Calculated properties

Cu2GeTe3 [Imm2], -2.25% uniaxial strain along [001] by PET-OMat-S (machine-learned potential) (remark: without LO-TO splitting) → highest zone-center phonon frequency 208 cm-1
monoclinic Rb₂KTlBr₄ [P2/m] by r²SCAN+SOC → mean electron effective mass 0.72 m_e